Computed values

SiO2, (001) thin film, about 9 Å thick
functional: DFT (LDA)
unit-cell parameter a: 7.010 Å
unit-cell edge length b: 7.010 Å
mean nearest-neighbour (NN) spacing: 1.586 Å
thickness t measured between outermost atomic centres: 7.391 Å

MgAl4 (space group C2/m, No. 12)
functional: PET-OMAD-S (machine-learned potential)
shear modulus (VRH average): 32.43 GPa
Young's modulus (Voigt–Reuss–Hill average): 84.47 GPa

CdZn2S2Se(100) (space group Imm2, No. 44), 6.0 Å film
functional: revPBE
electron affinity χ: 3.35 eV

Hf2Ti2NbN5(010) (space group Imm2, No. 44), 8.8 Å film
functional: DFT-r2SCAN
remark: doubtful
D(E) averaged from about 0.2 eV below to about 0.2 eV above E_F: 0.357 states/eV per atom

ordered PdGe0.5Si0.5(100) (space group Pmn21, No. 31), 5.2 Å film
functional: DFT-PBE
remark: doubtful: it includes the strain energy of another functional's geometry
surface energy: 1.23 J/m2

WMo2S6 (space group Cm), sheet, 1 layer
functional: HSE06@PBE
E_vac − E_VBM: 6.02 eV

Li4PbSe2I2 (space group P4/mmm, No. 123)
functional: RPBE
remark: doubtful: it includes the strain energy of another functional's geometry
formation enthalpy: -0.98 eV/atom

RuCoGeSi (space group P21, No. 4)
functional: SevenNet-l3i5 (machine-learned potential)
formation enthalpy: -0.42 eV/atom

rocksalt PbTe, neutral interstitial H atom, 32-atom cell, Te-rich
functional: DFT-PBEsol
E_form: 1.29 eV

GeSiCSn (space group P3m1), (11-20) surface, 7.4 Å film
functional: DFT-PBEsol
electron affinity χ: 4.33 eV

CdSiBi2(110) (space group I-42d, No. 122), 6.9 Å film
functional: DFT-PBEsol
work function Φ: 4.35 eV

CdSiAs2, (11-20) film, about 8 Å thick (on the ordered crystal's own axes)
functional: PW91
calculated electronic band gap: 0.34 eV

Ge2SiC (space group P-4m2, No. 115), Sb dopant on a Ge site, 1 in 16
functional: DFT (LDA)
D(E) averaged from about 0.4 eV below to about 0.4 eV above E_F: 0.134 states/eV per atom

4H-CdI2 (space group P63mc), sheet, 1 layer
functional: PBEsol+D3(BJ)
electron affinity χ: 3.92 eV

In3GaN4 (space group P-43m)
functional: DFT-r2SCAN
formation enthalpy: -0.19 eV/atom

ordered Ta0.5Nb0.5N (space group Pmm2, No. 25), neutral Nb on the Ta site (site 2 of 2), 24-atom cell, from the pure elements
functional: PET-OMAD-S (machine-learned potential)
E_form: 0.01 eV

In2GaAl2P5 (space group Cm, No. 8)
functional: HSE06@PBE
calculated largest E_g near the Fermi energy: 2.203 eV
calculated energy separation between the highest filled and lowest empty states: 2.203 eV

ordered Mg0.5Zn0.5O (space group Cm, No. 8), Cu dopant on a Zn site (site 2 of 3), 1 in 9
functional: DFT-PBEsol
unit-cell parameter a: 11.69 Å
unit-cell edge length b: 3.265 Å
cell parameter along the c axis: 7.662 Å
⟨d_NN⟩ (dopant site, 4-fold coordination): 1.987 Å
relative change in volume per atom: -0.115 %

hexagonal close-packed Ru
functional: RPBE
D(E) averaged from about 0.2 eV below to about 0.2 eV above E_F: 0.863 states/eV per atom
average electron speed at the Fermi level: 6.159 10⁵ m/s

TaNbO5 (space group P2/m, No. 10)
functional: DFT-HSE06
calculated electronic band gap: 4.10 eV

wurtzite MgTe (space group P63mc, No. 186), Al dopant on a Mg site, 1 in 18
functional: DFT-PBE
calculated largest E_g near the Fermi energy: 1.829 eV
calculated energy separation between the highest filled and lowest empty states: 0.000 eV
experimental value: undoped MgTe (β, wurtzite, P63mc): band gap = 3.49 eV (direct)

Mo4W2C3Si3 (space group P321)
functional: DFT-PBE
remark: doubtful: it includes the strain energy of another functional's geometry
ΔH_mix relative to Mo2CSi (P-6m2) and W2CSi (P-6m2): -3.849 meV/atom

InGa3Te2Se2 (space group P3m1)
functional: DFT-HSE06
calculated largest E_g near the Fermi energy: 1.175 eV
calculated energy separation between the highest filled and lowest empty states: 1.175 eV

SnSi2 (space group Imm2), (010) surface, 12.3 Å film, hydrogen-capped
functional: DFT-r2SCAN
calculated electronic band gap: 0.79 eV